First-principles data

## Ti4O7 in P-1
SCAN results
remark: in its own antiferromagnetic order
total magnetic moment per atom: 0.0 μ_B/atom

## fluorite-type H$_2$La in Fm-3m, no. 225
BEEF-vdW results
formation energy: -0.6 eV atom⁻¹
experiment: formation enthalpy -0.698 eV/atom (298 K)

## HoPt$_3$ in Pm-3m, no. 221
r2SCANh results
formation energy: -1.2 eV atom⁻¹

## Cl$_5$KPb$_2$ in P2$_1$/c, no. 14
BEEF-vdW results
a: 9.048 Å
b lattice parameter: 8.355 Å
unit-cell parameter c: 12.841 Å
unit-cell angle β: 90.56 °